Computed values

HSE06 hybrid DFT gives monoclinic SrW2O6 (space group C2/m, monoclinic) a distance from oxygen to the closest atom in its first coordination shell of 1.869 Å and a maximum distance from O to its first-shell neighbors of 2.112 Å.

HSE06 hybrid DFT gives β-Co2As2O7 (space group C2/m) (at 5 GPa) (remark: doubtful: two programs disagree under PBEsol) a distance from oxygen to the closest atom in its first coordination shell of 1.666 Å and a maximum distance from O to its first-shell neighbors of 1.696 Å.

DFT (PBEsol) predicts that monoclinic SrO2 (space group C2/c, monoclinic) has a distance from oxygen to the closest atom in its first coordination shell of 1.493 Å and a maximum distance from O to its first-shell neighbors of 1.493 Å.

r2SCAN meta-GGA gives monoclinic ordered Hf0.25Zr0.5Ti0.25O2 (space group Pm, monoclinic) a distance from oxygen to the closest atom in its first coordination shell of 1.799 Å and a maximum distance from O to its first-shell neighbors of 2.172 Å.

r2SCAN meta-GGA gives monoclinic AlNbO4 ([010] axis strained uniaxially by +1.5%) (remark: doubtful: two programs disagree under PBEsol) a distance from oxygen to the closest atom in its first coordination shell of 1.792 Å.

r2SCAN meta-GGA predicts that triclinic CuNb2S5O (space group P1, triclinic) ([010] axis strained uniaxially by +4.5%) (remark: doubtful: two programs disagree under PBEsol) has a distance from oxygen to the closest atom in its first coordination shell of 1.849 Å.

r2SCAN meta-GGA gives monoclinic Ca2O2Cl3 (space group C2/m, monoclinic) (-3% axial strain along [100] at fixed cross-section) (remark: doubtful: two programs disagree under PBEsol) a distance from oxygen to the closest atom in its first coordination shell of 1.343 Å and a maximum distance from O to its first-shell neighbors of 1.343 Å.

r2SCAN meta-GGA gives monoclinic Ta6O (space group C2/m, monoclinic) a distance from oxygen to the closest atom in its first coordination shell of 2.056 Å and a maximum distance from O to its first-shell neighbors of 2.260 Å.

r2SCAN meta-GGA gives Ba2BiSbO6 (space group C2/m) a distance from oxygen to the closest atom in its first coordination shell of 2.001 Å and a maximum distance from O to its first-shell neighbors of 2.001 Å.

HSE06 hybrid DFT gives Ba2IrNiO6 (space group Fm-3m) (+1% biaxial strain in the (001) plane) (remark: doubtful: two programs disagree under PBEsol) a distance from oxygen to the closest atom in its first coordination shell of 1.919 Å, a maximum distance from O to its first-shell neighbors of 2.125 Å and a relative change in the (001) interplanar spacing of -0.912 %.

r2SCAN meta-GGA predicts that monoclinic SrHfV2O8 (space group C2/m, monoclinic) has a distance from oxygen to the closest atom in its first coordination shell of 1.644 Å and a maximum distance from O to its first-shell neighbors of 1.752 Å.

HSE06 hybrid DFT gives monoclinic LiC2O2 (space group C2/m, monoclinic) a distance from oxygen to the closest atom in its first coordination shell of 1.242 Å and a maximum distance from O to its first-shell neighbors of 1.249 Å.

DFT (PBEsol) gives TiSiO4 (space group I-4) (remark: doubtful) a distance from oxygen to the closest atom in its first coordination shell of 1.622 Å.

r2SCAN meta-GGA predicts that Sc4TiO8 (space group C2/m) has a distance from oxygen to the closest atom in its first coordination shell of 1.977 Å and a maximum distance from O to its first-shell neighbors of 2.386 Å.

r2SCAN meta-GGA gives monoclinic HfSnO4 (space group C2/c, monoclinic) a distance from oxygen to the closest atom in its first coordination shell of 1.991 Å and a maximum distance from O to its first-shell neighbors of 2.216 Å.

r2SCAN meta-GGA predicts that monoclinic CaCdAl8O14 (space group C2, monoclinic) has a distance from oxygen to the closest atom in its first coordination shell of 1.727 Å and a maximum distance from O to its first-shell neighbors of 1.801 Å.

r2SCAN meta-GGA gives tetragonal PbTiO3 (space group P4mm, tetragonal) (+2% axial strain along [100] at fixed cross-section) (remark: doubtful: two programs disagree under PBEsol) a distance from oxygen to the closest atom in its first coordination shell of 1.735 Å.

HSE06 hybrid DFT gives monoclinic YNbO4 (space group P2/c, monoclinic) a distance from oxygen to the closest atom in its first coordination shell of 1.845 Å and a maximum distance from O to its first-shell neighbors of 1.960 Å.

r2SCAN meta-GGA predicts that monoclinic BaHfAs2O8 (space group C2/m, monoclinic) (remark: doubtful: two programs disagree under PBEsol) has a distance from oxygen to the closest atom in its first coordination shell of 1.657 Å.

r2SCAN meta-GGA gives alpha-Bi2O3 (space group P21/c, monoclinic) a distance from oxygen to the closest atom in its first coordination shell of 2.125 Å and a maximum distance from O to its first-shell neighbors of 2.638 Å.

r2SCAN meta-GGA predicts that orthorhombic Bi2WO6 (space group Aea2, orthorhombic) (remark: doubtful: two programs disagree under PBEsol) has a distance from oxygen to the closest atom in its first coordination shell of 1.793 Å.

r2SCAN meta-GGA gives CuNbO3 (space group C2/m) a distance from oxygen to the closest atom in its first coordination shell of 1.790 Å and a maximum distance from O to its first-shell neighbors of 2.057 Å.

r2SCAN+D3(BJ) predicts that monoclinic NbOCl2Br (space group C2/m, monoclinic) has a distance from oxygen to the closest atom in its first coordination shell of 1.911 Å and a maximum distance from O to its first-shell neighbors of 1.911 Å.

r2SCAN meta-GGA predicts that monoclinic MgSiO3 (space group C2/m, monoclinic) has a distance from oxygen to the closest atom in its first coordination shell of 1.590 Å and a maximum distance from O to its first-shell neighbors of 1.699 Å.